{"formula": "amorphous gallium zinc oxide with an atomic Ga:Zn ratio of 5:1", "case": "O atom (neighbours Ga at 1.84 Å (which has 4 O), Zn at 2.04 Å (3 O), Zn at 2.06 Å (4 O), Zn at 2.10 Å (5 O); 2.65 Å from the defect) at an O vacancy (charge 0; the missing O was bonded to 1 Ga and 2 Zn; nearest metals Ga at 1.5 Å, Zn at 1.6 Å, Zn at 2.5 Å, Ga at 3.2 Å and Ga at 3.5 Å)", "xc": "LAK ΔSCF on r²SCAN geometries", "remark": "not checked against measurements; a learned potential made the glass", "core-level O 1s binding-energy shift (relative to its element's mean in the defect-free film) [eV]": -0.12}
{"formula": "hydroxylated bixbyite Y₂O₃(111) surface with 3.1 bridging OH groups per nm²", "case": "O atom (in CHO2; bonded to C, and to 2 Y of the surface) of reacted HCOOH (split into CHO2 (on Y) and H (on O)), surface concentration Γ = 0.52 nm⁻²", "xc": "r²SCAN ΔSCF on r²SCAN+rVV10 geometries", "remark": "not checked against measurements; other products may be lower", "core-level O 1s binding-energy shift (relative to O bonded to C in gaseous HCOOH) [eV]": -2.77, "initial-state part of the O 1s shift (relative to O bonded to C in gaseous HCOOH) [eV]": -0.83, "final-state (screening) part of the O 1s shift (relative to O bonded to C in gaseous HCOOH) [eV]": -1.94}
{"formula": "amorphous multicomponent oxide with In, Ga and Zn cations in a mole ratio of 2:1:2", "case": "O atom (neighbours Ga at 1.89 Å (which has 4 O), In at 2.09 Å (6 O), In at 2.25 Å (6 O); 2.84 Å from the defect) at an O vacancy holding one H (charge -1; as H on metal; the missing O was bonded to 3 In and 1 Zn; nearest metals In at 1.8 Å, In at 2.2 Å, Zn at 2.2 Å, In at 2.3 Å and Zn at 3.7 Å)", "xc": "HSE06 ΔSCF on r²SCAN geometries", "remark": "not checked against measurements; a learned potential made the glass; it may ionize in a larger cell; metals trap two of the electrons, and in HSE06 such forms are almost never as stable as charge +1; without the cell's charged background, about 0.2 eV higher per unit of positive charge", "core-level O 1s binding-energy shift (relative to its element's mean in the defect-free film) [eV]": -0.49}
{"formula": "Hf0.5Zr0.5O2/SiO2 on Si(001)", "case": "O atom (bonded to 1 Si at 1.59 Å and 1 Zr at 1.98 Å with an angle of 170°; 2.4 Å from the defect's centre; 0.1 Å into the amorphous SiO2 from the SiO2/Hf0.5Zr0.5O2 interface nearest the channel's lower face) at interstitial H (charge -1; 1.6 Å into the amorphous Hf0.5Zr0.5O2 from the SiO2/Hf0.5Zr0.5O2 interface nearest the channel's lower face) in a stack", "xc": "r²SCAN ΔSCF on HSE06 geometries", "remark": "atoms' shifts narrowly missed their lab check; one small model of the interface; includes a wider rearrangement of the stack", "core-level O 1s binding-energy shift (relative to the mean line inside the amorphous SiO2 on the channel's upper face without the defect) [eV]": -1.41}
{"formula": "SiO₂/Si(110) interface", "case": "O atom (bonded to 2 Si at 1.62 Å with an angle of 127°; 2.2 Å from the defect's centre; 5.3 Å into the amorphous SiO2 from the interface) at a Si dangling bond (backed by three O) with added Cl (charge 0; 4.6 Å into the amorphous SiO2 from the interface) in a stack", "xc": "r²SCAN ΔSCF on HSE06 geometries", "remark": "atoms' shifts narrowly missed their lab check; one small model of the interface", "core-level O 1s binding-energy shift (relative to the mean line inside the amorphous SiO2 without the defect) [eV]": 0.02}
{"formula": "amorphous multicomponent oxide with In, Ga and Zn cations in a mole ratio of 5:1:3", "case": "O atom (neighbours Ga at 1.81 Å (which has 3 O), Zn at 1.97 Å (4 O), In at 2.09 Å (6 O); 1.98 Å from the defect) at an O vacancy holding one H (charge -1; as H on metal; the missing O was bonded to 1 In, 1 Ga and 1 Zn; nearest metals Zn at 1.5 Å, In at 2.1 Å, Ga at 2.5 Å, Zn at 3.3 Å and Zn at 3.4 Å)", "xc": "r²SCAN ΔSCF", "remark": "not checked against measurements; a learned potential made the glass; it may ionize in a larger cell; metals trap two of the electrons, and in HSE06 such forms are almost never as stable as charge +1; without the cell's charged background, about 0.2 eV higher per unit of positive charge", "core-level O 1s binding-energy shift (relative to its element's mean in the defect-free film) [eV]": -0.91}
{"formula": "OH-terminated α-cristobalite SiO₂(101) bearing 4.9 single Si–OH groups per square nanometer", "case": "O atom (in C4H10GaO3; bonded to O and C) of the adsorbed product of the step O-GaEt2* + O3 → O-GaEt(OOOEt)* (earlier: GaEt3 binds at O-H and loses Et as C2H6), surface concentration Γ = 0.61 nm⁻²", "xc": "HSE06 ΔSCF on r²SCAN+rVV10 geometries", "remark": "not checked against measurements; the product may have lower forms", "core-level O 1s binding-energy shift (relative to O bonded to O in gaseous O3) [eV]": -2.96}
{"formula": "amorphous Al₂O₃ capped with amorphous ZrO₂", "case": "O atom (bonded to 3 Al at 1.75 to 1.87 Å; 3.7 Å from the defect's centre; 1.7 Å into the amorphous Al2O3 from the interface) at an O vacancy (charge 0; 3.0 Å into the amorphous Al2O3 from the interface) in a stack", "xc": "r²SCAN ΔSCF on HSE06 geometries", "remark": "atoms' shifts narrowly missed their lab check; one small model of the interface; includes this model's interface dipole", "core-level O 1s binding-energy shift (relative to the mean line inside the amorphous ZrO2 without the defect) [eV]": 1.17}
{"formula": "amorphous gallium zinc oxide with an atomic Ga:Zn ratio of 1:1", "case": "O atom (neighbours Ga at 1.84 Å (which has 4 O), Zn at 1.99 Å (5 O), Zn at 2.05 Å (4 O), Zn at 2.11 Å (4 O)), quenched sample no. 7, free of defects", "xc": "HSE06 ΔSCF on r²SCAN geometries", "remark": "not checked against measurements; a learned potential made the glass", "core-level O 1s binding-energy shift (relative to its element's mean in the defect-free film) [eV]": -0.17}
{"formula": "hydroxylated hexagonal La₂O₃(0001) (10.0 OH/nm²)", "case": "surface O atom (bonded to H and 3 La, and to Zr of the adsorbate; donating an H bond to O; 0.1 Å below the adsorbate-free surface's top heavy atom) beside the adsorbed product of the step O-Zr(NMe2)3* + H2O → O-Zr(NMe2)2(OH)* + HNMe2 (earlier: Zr(NMe2)4 binds at O-H and loses NMe2 as HNMe2), surface concentration Γ = 0.83 nm⁻²", "xc": "HSE06 ΔSCF on r²SCAN+rVV10 geometries", "remark": "its lab check passed, but had no case like this; one of several forms of this termination; the surface is metastable, as it has a lower form; the substrate's O line converged slowly; the product may have lower forms; a little less sure, as it converged slowly", "core-level O 1s binding-energy shift (relative to the substrate's own line) [eV]": 2.11}
{"formula": "amorphous multicomponent oxide with In, Ga and Zn cations in a mole ratio of 1:3:2", "case": "O atom (neighbours Ga at 1.87 Å (which has 4 O), Ga at 1.88 Å (4 O), In at 2.16 Å (5 O); 2.72 Å from the defect) at an O vacancy (charge +2; the missing O was bonded to 2 In and 1 Ga; nearest metals In at 2.2 Å, Ga at 2.8 Å, In at 3.0 Å, Zn at 3.2 Å and Ga at 3.3 Å)", "xc": "LAK ΔSCF on r²SCAN geometries", "remark": "not checked against measurements; a learned potential made the glass; without the cell's charged background, about 0.2 eV higher per unit of positive charge", "core-level O 1s binding-energy shift (relative to its element's mean in the defect-free film) [eV]": 0.74}
{"formula": "Al2O3 on Al0.25Ga0.75N(0001)", "case": "O atom (bonded to 3 Al at 1.83 to 2.03 Å; 1.4 Å from the defect's centre; 2.4 Å into the amorphous Al2O3 from the interface at the N face (000-1) of Al0.25Ga0.75N) at an O vacancy (charge +2; 1.7 Å into the amorphous Al2O3 from the interface at the N face (000-1) of Al0.25Ga0.75N) in a stack", "xc": "HSE06 ΔSCF", "remark": "atoms' shifts narrowly missed their lab check; one small model of the interface; the glass has partly ordered; includes a wider rearrangement of the stack", "core-level O 1s binding-energy shift (relative to the same atom without the defect) [eV]": 1.47}
{"formula": "amorphous In-Ga-Zn oxide (In:Ga:Zn = 3:2:1)", "case": "O atom (neighbours In at 2.09 Å (which has 6 O), In at 2.20 Å (6 O), In at 2.23 Å (6 O), In at 2.53 Å (5 O); 2.5 Å from the defect) at an O vacancy holding two H (charge 0; as two H on metals; the missing O was bonded to 2 In and 1 Ga; nearest metals Ga at 2.0 Å, In at 2.0 Å, In at 2.2 Å, Ga at 3.2 Å and Ga at 3.4 Å)", "xc": "r²SCAN ΔSCF", "remark": "not checked against measurements; a learned potential made the glass", "core-level O 1s binding-energy shift (relative to its element's mean in the defect-free film) [eV]": -0.72}
{"formula": "amorphous indium gallium oxide with an atomic In:Ga ratio of 2:1", "case": "O atom (of a hydroxyl; neighbours In at 2.18 Å (which has 6 O), Ga at 2.24 Å (6 O), In at 2.25 Å (6 O); H at 0.979 Å; 0.98 Å from the defect) at interstitial H (charge +1; as a hydroxyl; nearest metals Ga at 2.6 Å, In at 2.7 Å, In at 2.8 Å, In at 2.8 Å and Ga at 3.1 Å)", "xc": "LAK ΔSCF on r²SCAN geometries", "remark": "a learned potential made the glass; without the cell's charged background, about 0.2 eV higher per unit of positive charge", "core-level O 1s binding-energy shift (relative to its element's mean in the defect-free film) [eV]": 2.00}
{"formula": "SiO₂ on Si₀.₇₅Ge₀.₂₅(110) pseudomorphic to Si", "case": "O atom (bonded to 2 Si at 1.62 Å with an angle of 132°; 3.3 Å from the defect's centre; 2.4 Å into the amorphous SiO2 from the interface) at a Si dangling bond (backed by three Si, a centre of the Pb family) with added F (charge 0; 0.1 Å into the Si0.75Ge0.25 from the interface) in a stack", "xc": "HSE06 ΔSCF", "remark": "atoms' shifts narrowly missed their lab check; one small model of the interface", "core-level O 1s binding-energy shift (relative to the same atom without the defect) [eV]": -0.08}
{"formula": "HfO2 on Si(001)", "case": "O atom (bonded to 1 Si at 1.64 Å and 1 Hf at 2.02 Å with an angle of 140°; 4.0 Å from the defect's centre; 0.8 Å into the amorphous HfO2 from the interface) at a Si dangling bond (backed by three Si) with N in place of the Si (charge 0; 1.2 Å into the Si from the interface) in a stack", "xc": "PBEsol ΔSCF on HSE06 geometries", "remark": "atoms' shifts narrowly missed their lab check; one small model of the interface", "core-level O 1s binding-energy shift (relative to the mean line inside the amorphous HfO2 without the defect) [eV]": 0.25, "initial-state part of the O 1s shift (relative to the mean line inside the amorphous HfO2 without the defect) [eV]": 0.31, "final-state (screening) part of the O 1s shift (relative to the mean line inside the amorphous HfO2 without the defect) [eV]": -0.06}